DFT results

compound & symmetry & method & result \\
\hline
KInO2 & P63/mmc & an optimally tuned hybrid (PBE-based, with a spin-orbit correction) & theoretical E$_{g}$,dir − E$_{g}$,fund (OT hybrid functional) 0.08 eV \\
indium monobromide & Cmcm, #63 & an optimally tuned hybrid (PBE-based, with a spin-orbit correction) & theoretical E$_{g}$,dir − E$_{g}$,fund (OT hybrid functional) 0.34 eV \\
LuAgSe$_{2}$ & R$\bar{3}$m, #166 & an optimally tuned hybrid (PBE-based, with a spin-orbit correction) & theoretical E$_{g}$,dir − E$_{g}$,fund (OT hybrid functional) 0.64 eV \\
In2SeS2 & I41md & an optimally tuned hybrid (PBE-based, with a spin-orbit correction) & theoretical E$_{g}$,dir − E$_{g}$,fund (OT hybrid functional) 0.00 eV \\
barium copper sulfide fluoride & P4/nmm, #129 & an optimally tuned hybrid (PBE-based, with a spin-orbit correction) & theoretical E$_{g}$,dir − E$_{g}$,fund (OT hybrid functional) 0.00 eV \\
CuAu-ordered In$_{0.5}$Ga$_{0.5}$P & P$\bar{4}$m2, #115 & an optimally tuned hybrid (PBE-based, with a spin-orbit correction) & theoretical E$_{g}$,dir − E$_{g}$,fund (OT hybrid functional) 0.00 eV \\
Zn2Se4O9 & C2 & an optimally tuned hybrid (PBE-based, with a spin-orbit correction) & theoretical E$_{g}$,dir − E$_{g}$,fund (OT hybrid functional) 0.02 eV \\
calcium dihydroxide & P$\bar{3}$m1, #164 & an optimally tuned hybrid (PBE-based) & theoretical E$_{g}$,dir − E$_{g}$,fund (OT hybrid functional) 0.00 eV; tuned short-range Hartree–Fock exchange fraction 37.6 %; spread of the WF selected for tuning 1.11 Å² \\